First-principles data

With r²SCAN, we obtain for the (001) facet of barium indium oxide Ba2In2O5 [No. 12] (17.8 Å film) an electron affinity of 3.39 eV. With GGA-PBEsol, we obtain for the (11-20) facet of potassium silver gold telluride K2AgAuTe2 [No. 187] (4.7 Å film) an electron affinity of 2.20 eV. Calculations on the Mg2Cd3STe4 (010) surface [No. 8] (4.5 Å film) with HSE yield an electron affinity of 3.06 eV. Calculations on the (100) facet of sodium oxide NaO [No. 71] (12.5 Å film) with rev-vdW-DF2 yield an electron affinity of 1.93 eV.